DFT results

adsorbed SiH3 on Si-terminated NbSi2(10-12) carrying 5.2 pre-adsorbed I per nm², slab cell with a surface area of 1.53 nm² by rev-vdW-DF2 (remark: the layer rearranges into a higher form than its reference, and a lower one may exist; an adsorbed state may be short-lived) → shortest adsorbate-surface Si-Si bond length 2.31 Å, shortest Si-Nb distance (adsorbate Si, surface Nb) 2.89 Å, shortest H-Nb distance (adsorbate H, surface Nb) 2.02 Å, largest Si-H bond length inside the adsorbate 1.60 Å
SiCH3 adsorbed on Si-terminated TaSi2(10-12) precovered with 11.8 Si per nm², 1.53 nm² cell by rev-vdW-DF2 (remark: the surface itself rearranges) → shortest adsorbate-surface Si-Si bond length 2.34 Å, internal C-H bond length of the adsorbate 1.10 Å, internal C-Si bond length of the adsorbate 1.89 Å
SiHI2 adsorbed on Si-terminated NiSi2(111) precovered with 15.6 Si per nm², 1.15 nm² cell by rev-vdW-DF2 (remark: the surface itself rearranges; the layer rearranges into a lower form than its reference) → shortest adsorbate-surface Si-Si bond length 2.35 Å, internal I-Si bond length of the adsorbate 2.48 Å, internal Si-H bond length of the adsorbate 1.49 Å
SiHCl2 adsorbed on Si-terminated PtSi(011) (axes b < a < c) precovered with 3.8 CH3 per nm², 1.58 nm² cell by rev-vdW-DF2 → shortest adsorbate-surface Si-Si bond length 2.35 Å, internal Cl-Si bond length of the adsorbate 2.08 Å, internal Si-H bond length of the adsorbate 1.49 Å
SiH3SiH2SiH2 adsorbed on Si-terminated tetragonal MoSi2(112) precovered with 8.1 Cl per nm², 1.24 nm² cell by rev-vdW-DF2 (remark: the surface itself rearranges; the layer rearranges into a higher form than its reference, and a lower one may exist; the layer has a lower arrangement that the search missed; may include a further rebuilding of the surface) → shortest adsorbate-surface Si-Si bond length 2.40 Å, internal Si-H bond length of the adsorbate 1.49 Å, Si-Si bond length of the adsorbed species 2.35 Å
adsorbed SiH2Cl on Si-terminated Mo3Si(110) carrying 8.9 pre-adsorbed Cl per nm², slab cell with a surface area of 1.35 nm² by rev-vdW-DF2 → shortest adsorbate-surface Si-Si bond length 2.42 Å, largest Si-H bond length inside the adsorbate 1.49 Å, internal Si-Cl bond length of the adsorbate 2.10 Å